Calculated properties

| compound | symmetry | system | theory | remark | result |
|---|---|---|---|---|---|
| Al3SbAs2 | Imm2 | - | hybrid DFT (HSE06) | - | calculated band gap 1.69 eV |
| Ge2Si | C2 | (100) surface, 8.3 Å film, hydrogen-capped | WC | - | calculated smallest direct gap 1.561 eV |
| rhombohedral RbScTe2 | R3m | Sb atom occupying a Te lattice site (site 2 of 2), site fraction 1/14 | hybrid DFT (HSE06) | doubtful: it includes the strain energy of another functional's geometry | substitution energy 2.43 eV |
| tetragonal Sc5Pt4Sn | P4/mmm | Zr atom occupying a Sc lattice site (site 3 of 3), site fraction 1/20 | r2SCAN+SOC | - | density of states within about 0.4 eV of the Fermi level 0.615 states/eV per atom |
| hexagonal Sc3PdPt2Sn3 | P-62m | - | MS2 | doubtful: the cell and its end members may not have kept one structure | energy of mixing from ScPtSn and ScPdSn in the P-62m structure -6.962 meV/atom |
| CrAl | Pnma | (010) surface, 8.3 Å film | DFT (PBEsol) | doubtful | magnetic moment 0.00 μB per atom |
| tetragonal Cs2MoOCl5 | I4mm | N atom occupying an O lattice site, site fraction 1/4 | DFT (PBEsol) | - | net spin moment of the cell 3 μB; largest spin moment on one atom 0.433 μB |
| Ac2Cu2O5 | C2/m | (100) surface, 12.7 Å film | DFT (r2SCAN) | - | density of states within about 0.2 eV of the Fermi level 0.226 states/eV per atom |
| trigonal platinum ditelluride (PtTe2) | P-3m1 | In atom occupying a Pt lattice site, site fraction 1/9 | r2SCAN+rVV10 | doubtful: it relaxed to a cell whose proportions differ from the given one's by over 8% | substitution energy 0.94 eV |
| tetragonal TaW7 | P-4m2 | - | optB88-vdW | - | density of states within about 0.4 eV of the Fermi level 0.523 states/eV per atom |
| NbRh | P4/mmm | Na substituting for Rh, 1 in 16 | HSEsol | - | density of states within about 0.4 eV of the Fermi level 0.616 states/eV per atom |
| tetragonal La2ScAg | P4mm | neutral vacant Ag site, supercell of 32 atoms | hybrid DFT (HSE06) | - | density of states within about 0.4 eV of the Fermi level 1.151 states/eV per atom |